## interstitial O in a non-crystalline In-Ga-Zn mixed oxide (In:Ga:Zn = 1:1:2 by moles of metal), site where the defect resides as a peroxide in charge state 0, first O coordinated by Ga (1.97, 2.05 Å), second O by Ga (1.92 Å) and Zn (1.95 Å), Fermi level at the conduction band minimum, relative to ½O2
HSE06 results
remark: a learned potential made the glass; not checked against measurements, and a related check on crystals missed; one site in one model; includes a lasting rearrangement of the glass
E_form, charge state -2: -1.03 eV

## BH2 on F/Mo(321) at an F precoverage of 10.8 atoms/nm², 1.11 nm² surface supercell
RPBE//rev-vdW-DF2 results
remark: the same calculation in rev-vdW-DF2 missed its lab check on clean surfaces
ΔEf [BH3(g)/H2(g) reference]: -0.95 eV
weakening of adsorption relative to the clean surface (positive if weaker): 1.36 eV

## C_i near the interface of nitrided SiO2 with polar-face 4H-SiC, 0.4 Å into the 4H-SiC from interface 1, the Si face, (0001), of 4H-SiC against nitrided SiO2, bonded to 4 Si at charge +2, bonded to 4 Si at charge -2, Fermi level at the VBM of 4H-SiC, against graphite
HISS results
remark: one site in one model; the defect moves or rebonds away from this site; a charge may be bound only by the small cell; its depth differs with its charge; not checked against measurements
E_form(q = +2): 2.65 eV

## Me-amd adsorbed on Ru(10-15) precovered with 11.8 O per nm², 1.35 nm² cell, Me-amd: N,N'-dimethylacetamidinate
optB88-vdW//rev-vdW-DF2 results
remark: the same calculation in rev-vdW-DF2 missed its lab check on clean surfaces; the search may have missed a lower arrangement of the layer
formation energy taking CH4(g), NH3(g) and H2(g) as reference states: 2.56 eV
weakening of adsorption relative to the clean surface (positive if weaker): 0.75 eV

## Rh adatom on Rh(100)
r2SCAN+rVV10//rev-vdW-DF2 results
remark: the same calculation in rev-vdW-DF2 missed its lab check
formation energy relative to the Rh bulk phase: 0.84 eV

## interstitial H near the interface of GeO2 on Ge(110), 5.6 Å into the amorphous GeO2 from interface 2, bonded to 1 O at charge +1, bonded to 1 O at charge -1, Fermi level at the VBM of Ge, against H2 molecules
r²SCAN results
remark: one site in one model; not checked against measurements
E_form(q = +1): 0.25 eV

## SiH2I adsorbed on Si-terminated MnP-type RhSi(011) (axes b < a < c) precovered with 4.4 PF3 per nm², 1.58 nm² surface supercell
rev-vdW-DF2 results
remark: this method missed its lab check on clean surfaces
formation energy taking SiH4(g), HI(g) and H2(g) as reference states: -0.96 eV
weakening of adsorption relative to the clean surface (positive if weaker): 1.36 eV

## Ga vacancy near the Si3N4 interface on both polar faces of Al0.25Ga0.75N, 3.2 Å into the Al0.25Ga0.75N from interface 1, the metal face, (0001), of Al0.25Ga0.75N against Si3N4, at a site bonded to 4 N, Fermi level at the VBM of Al0.25Ga0.75N, against α-Ga
r²SCAN results
remark: one site in one model; not checked against measurements
E_form(q = 0): 7.00 eV
E_form(q = -1): 8.12 eV
E_form(q = -2): 9.56 eV
E_form(q = -3): 11.46 eV

## oxygen interstitial near the heterointerface of an amorphous ZrO2 film on amorphous Al2O3, depth of 3.2 Å in amorphous ZrO2 from interface 2, 2 O neighbor(s) in charge state +2, 3 Zr neighbor(s) in charge state -2, EF = E_VBM of a-ZrO2, referenced to molecular O2
HISS results
remark: one site in one model; the defect moves or rebonds away from this site; its depth differs with its charge; not checked against measurements
E_form(q = -1): 3.26 eV

## interstitial H in non-crystalline In-Y oxide of metal ratio In:Y = 5:1, averaged over sites, Fermi level at EC, chemical potential from ½H2
HISS results
remark: a learned potential made the glass; not checked against measurements; some of its traps are shallow in r2SCAN, and may ionise in a larger cell
E_form, charge state -1: 0.47 eV

## SiHI2 adsorbed on Si-terminated tetragonal MoSi2(112) precovered with 14.5 F per nm², 1.24 nm² cell
r2SCAN+rVV10//rev-vdW-DF2 results
remark: the same calculation in rev-vdW-DF2 missed its lab check on clean surfaces; the surface itself rearranges; the layer rearranges into a higher form than its reference, and a lower one may exist; an adsorbed state may be short-lived; the layer has a lower arrangement that the search missed; may include a further rebuilding of the surface
formation energy taking HI(g), SiH4(g) and H2(g) as reference states: -2.02 eV
weakening of adsorption relative to the clean surface (positive if weaker): 0.78 eV

## interstitial Si near the interface of HfO2/SiO2 on Si(001), 2.5 Å into the amorphous HfO2 from interface 2, the first interface of SiO2 with HfO2, bonded to 1 Hf + 3 O at charge +2, bonded to 1 Hf + 3 O at charge 0, Fermi level at the VBM of Si, against Si
HISS results
remark: one site in one model; not checked against measurements
E_form(q = +1): 0.92 eV

## SiH3 on Ni-terminated δ-Ni2Si(100) (b < a < c setting) with 13.4 Si nm⁻² preadsorbed, 1.05 nm² surface supercell
optB88-vdW//rev-vdW-DF2 results
remark: the same calculation in rev-vdW-DF2 missed its lab check on clean surfaces; the surface itself rearranges
ΔEf [SiH4(g)/H2(g) reference]: -0.87 eV
weakening of adsorption relative to the clean surface (positive if weaker): 0.77 eV

## cyclo[CH2CH2CH2CHCHCH] adsorbed on Pt(111)
optB88-vdW//rev-vdW-DF2 results
remark: the same calculation in rev-vdW-DF2 missed its lab check
ΔEf [CH4(g)/H2(g) reference]: 3.84 eV

## CH2CH2I adsorbed on Ir(111) precovered with 1.9 hfac per nm², 1.61 nm² cell, hfac: hexafluoroacetylacetonate
optB88-vdW//rev-vdW-DF2 results
remark: the same calculation in rev-vdW-DF2 missed its lab check on clean surfaces
formation energy taking CH4(g), HI(g) and H2(g) as reference states: 0.41 eV

## atomic Si adsorbed on Si-terminated tetragonal WSi2(112) precovered with 12.1 O per nm², 1.24 nm² surface supercell
rev-vdW-DF2 results
remark: this method missed its lab check on clean surfaces; the surface itself rearranges; the layer rearranges into a higher form than its reference, and a lower one may exist; may include a further rebuilding of the surface
ΔEf [SiH4(g)/H2(g) reference]: 0.32 eV
weakening of adsorption relative to the clean surface (positive if weaker): 0.48 eV